r2SCAN+rVV10 gives monoclinic Hf$_{0.5}$Zr$_{0.5}$O$_2$, space group P21/c, doped with zinc (3.12% of cation sites) and containing 1.56% compensating oxygen vacancies (ε$_{xx}$ = ε$_{yy}$ = +2% referred to the polar phase's (001) plane, this phase's own lowest-energy orientation, one SQS realization, Zr$_{16}$Hf$_{15}$ZnO$_{63}$) a mean q$_B$(Zn) of 1.37 e, a mean q$_B$(Hf) of 2.72 e, a mean q$_B$(Zr) of 2.68 e and a mean q$_B$(O) of -1.35 e. DD-r2SCAN gives As on the O site (AsO) in beta-gallia (C2/m) (3-fold Ga-coordinated O site, mean distance 1.87 Å, total magnetic moment 0 μB for q = +1 and 1 μB for q = 0, metastable configuration for q = 0) (remark: one charge is never the lowest (negative U); the host also self-traps holes; from an extrapolated curve; such barriers missed their lab check, and real ones can be far lower) a Marcus barrier for valence-band hole capture by the 0 charge state of 0.78 eV. transition-state theory on ωB97M-V//r2SCAN+rVV10 predicts that tetrakis(tert-butoxo)hafnium adsorbed on a full inhibitor layer of butylphosphonic acid (bound by BuPO3H2 + OH* → PC4H10O3* + H2O; 3.4 per nm²) on amorphous SiO2 with 4.1 OH per nm² (1.45 nm² cell, gas at 10 Pa) (remark: not checked against measurements; crowded by its periodic images; one patch of a glass that a learned potential made; the slab has a lower form; with estimated vibrations) has a common logarithm of the fraction of sites occupied by the intact molecule at equilibrium at 250 °C, disregarding reactions of -7.6. r2SCAN+rVV10 gives the reaction Ru(EtCp)2 → C14H17Ru* + H* (by C-H scission; Ru(EtCp)2 = bis(ethylcyclopentadienyl)ruthenium) at a full inhibitor layer of butylamine (bound by BuNH2 → C4H10N* + ½ H2; 6.1 per nm²), less one molecule per cell, on clean Cu(111) (surface cell area 1.48 nm²) (remark: an unconfirmed saddle) a Bader charge on the reacting Cu atom in the transition state of 0.19 e, a Bader charge on the reacting C atom in the transition state of -0.18 e and a Bader charge on the reacting H atom in the transition state of -0.15 e. PBE0-D3(BJ)//ωB97X-D3(BJ) gives Cl⁺ fragment ion production via e⁻ + AlCl(NH₃) → Al(NH₃) + Cl⁺ + 2e⁻ in the gas phase (remark: not checked against measurements; a structure keeps a stray imaginary mode) a thermochemical reaction threshold ΔE(0 K) of 18.01 eV. r2SCAN gives a Ga atom (bonded to 5 O and 1 H; to 5 O without the defect; 1.84 Å from the defect) at an O vacancy holding two H (charge 0; as two H on metals; the missing O was bonded to 1 In, 1 Ga and 1 Zn; nearest metals Ga at 1.8 Å, Zn at 2.2 Å, In at 2.3 Å, Zn at 2.8 Å and Ga at 3.6 Å) in amorphous InGaZnO4 (remark: not checked against measurements; a learned potential made the glass; includes a lasting rearrangement of the glass; with the core hole its sign may differ) an initial-state ΔBE(Ga 1s) vs. the Ga mean in the defect-free film of 0.12 eV and a change in the atom's initial-state Ga 1s binding energy on introducing the defect of -0.36 eV. LAK ΔSCF on r2SCAN geometries gives an O atom (neighbours Zn at 1.95 Å (which has 4 O), Ga at 1.98 Å (5 O), Zn at 2.08 Å (4 O), In at 2.48 Å (6 O)) in non-crystalline In–Ga–Zn oxide with [In]:[Ga]:[Zn] = 1:1:2 (pristine structure from quench run 6) (remark: not checked against measurements; a learned potential made the glass) a ΔE$_B$(O 1s) with respect to the pristine-film O average of -0.34 eV. RPBE gives a 4-atom Sn cluster on Co(0001) (unreacted with the surface) (remark: the same calculation in r2SCAN+rVV10 missed its lab check) an energy of the heaped or upright form less the flat-lying form of 0.97 eV. rev-vdW-DF2 gives an overlayer of CO on Al-terminated Al$_3$Ti(110) (supercell area of 1.4 nm²) (remark: not checked against measurements; the surface itself rearranges; at best metastable in rev-vdW-DF2; a forced packing, past saturation) a mean energy of adsorption per adsorbed species at 15.0 nm⁻² (more negative = stronger binding, zero = unbound) of -0.64 eV. HSE06 gives a vacancy–P defect pair (VSi–PSi) in 4H-carborundum (P6$_3$mc) (4H polytype, charge -1, spin 1, on the hexagonal site of Si and the quasi-cubic site of Si, about Cs symmetry, nucleus: C with 4 Si at 1.88 to 1.91 Å, 2.95 Å from the atom with the most spin, mean of 2 alike) a smallest-magnitude principal component of the carbon-13 HFC tensor of 3.90 MHz, an intermediate-magnitude principal value of the ¹³C hyperfine tensor of 3.94 MHz, a largest-magnitude principal value of the ¹³C hyperfine tensor of 11.9 MHz and a core spin-polarisation contribution to the ¹³C Fermi contact term of -2.75 MHz. r2SCAN gives Al-site W at the [001] symmetric tilt Σ5 (210) boundary in the L1₂ intermetallic Al$_3$Sc (one solute per 1.12 nm² of GB, occupying the Al site that is most compressed) (remark: not checked against measurements) an energy change on moving the solute from a substitutional site in bulk Al$_3$Sc to the segregation site of -0.49 eV. optB88-vdW//rev-vdW-DF2 predicts that an adlayer of dmap on Al/Ni-terminated NiAl(110) (0.94 nm² cell, dmap: 1-dimethylamino-2-propoxide) (remark: not checked against measurements; the surface itself rearranges; a forced packing, past saturation) has an E$_{form}$ per adsorbate (average), coverage 5.3 nm⁻², gas-phase references CH$_4$, H$_2$O, NH$_3$ and H$_2$ of 4.06 eV. ωB97M-V/SMD//B3LYP-D4 predicts that the aqueous cleavage of the Si-O bond of Si(OSiH3)2(OH)-OSiH3 (a cluster model of SiO2) by H2O2 (keeping its O-O bond) (3 further explicit waters, etchant at 1 mol/L, associative path) (remark: this method missed its lab check) has an electronic complexation energy (reactant complex minus separated reactants) of -38.6 kJ/mol, a ΔE$_{el}$(separated reactants → TS1, Si–O formation + H transfer) of 9.8 kJ/mol, an electronic energy of formation of the first intermediate (adduct) from the isolated reactants of 5.0 kJ/mol, a TS2 electronic energy (H transfer, vs. free reactants) of 18.8 kJ/mol, an electronic energy ΔE of intermediate 2 (adduct) referenced to the free reactants of 11.9 kJ/mol and a ΔE(TS3, Si–O cleavage) relative to isolated reactants of 15.6 kJ/mol. rev-vdW-DF2 gives subsurface O interstitial in Rh(111) (least tightly bound of 3 adsorbed O per cell (5.3 per nm²), incorporated at its most favorable site up to 2.15 Å into the slab, with the others kept on the surface) a lowest of the three vibrational frequencies of O (host atoms fixed) of 506 cm⁻¹, a vibrational wavenumber of O in the frozen host (intermediate mode of three) of 599 cm⁻¹ and a frozen-host frequency of the hardest of the three vibrational modes of the oxygen atom of 627 cm⁻¹. rev-vdW-DF2 gives BH$_2$OC(CF$_3$)(CHC(CF$_3$)(O))* → hfac* + BH$_2$* on Ir(211) (hfac: hexafluoroacetylacetonate) (remark: this method missed its lab check; a lower path, on which other bonds change too, may exist; the barrier may be far too high, as the path may not begin at the reactant's lowest pose; further bonds break past the saddle) a TS energy vs. gas-phase reactant of -1.94 eV. PBE0-D3(BJ)//ωB97X-D3(BJ) predicts that the Zn(SH)⁻ + H dissociation channel of electron attachment to an isolated ZnH(SH) molecule (remark: not checked against measurements) has a thermochemical reaction threshold ΔE(0 K) of 1.52 eV.